r2SCAN meta-GGA gives a (010)-oriented SrWN3 surface (space group P1) (remark: may be polar) a surface energy of 1.22 J/m².

r2SCAN meta-GGA gives the (021) surface of Sr2CdP2 (space group Cmc21) (remark: may be polar) a surface energy of 0.84 J/m².

r2SCAN+U gives a (01-1)-oriented SrZnV(PO4)2 surface (space group P-1) a surface energy of 0.60 J/m².

r2SCAN meta-GGA gives a (310)-oriented Zr5CrSb2 surface (space group I4/mcm) a surface energy of 1.45 J/m².

r2SCAN meta-GGA predicts that a (010)-oriented Ag2HgSiSe3S surface (space group Cm) has a surface energy of 0.32 J/m².

GGA-PBEsol predicts that a (20-25)-oriented Zr2NiAl3 surface (space group R-3m) (NM calculation) has a surface energy of 2.13 J/m².

r2SCAN meta-GGA gives a (210)-oriented Cd4ZnTe5 surface (space group I-4) a surface energy of 0.28 J/m².

r2SCAN meta-GGA predicts that a (310)-oriented cubic spinel CuIn5S8 surface (remark: perhaps lowered by a distortion) has a surface energy of 0.46 J/m².

r2SCAN meta-GGA predicts that the (100) surface of Mn6CoOs (space group Cmmm) has a surface energy of 2.07 J/m².

In the lab, Co (Fm-3m) shows a mean surface energy of 2.282 J/m² (high temperature, near melting point). r2SCAN meta-GGA predicts that a (211)-oriented surface of cobalt (Co) (space group Fm-3m) has a surface energy of 2.69 J/m².

r2SCAN meta-GGA predicts that the (101) surface of Pd5AlSb (space group Pnma) has a surface energy of 1.38 J/m².

r2SCAN+U gives a (10-17)-oriented LaCuO3 surface (space group R-3c) (remark: may be polar) a surface energy of 1.38 J/m².

r2SCAN meta-GGA gives a (101)-oriented gamma-titanium aluminide surface (space group P4/mmm) a surface energy of 1.68 J/m².

r2SCAN+rVV10 predicts that a (201)-oriented In3SbTe3 surface (space group Cm) has a surface energy of 0.42 J/m².

GGA-PBEsol gives a (010)-oriented SrLa3Te4 surface (space group Cmmm) a surface energy of 0.45 J/m².

r2SCAN meta-GGA gives a (100)-oriented surface of mayenite electride (Ca6Al7O16) a surface energy of 1.06 J/m².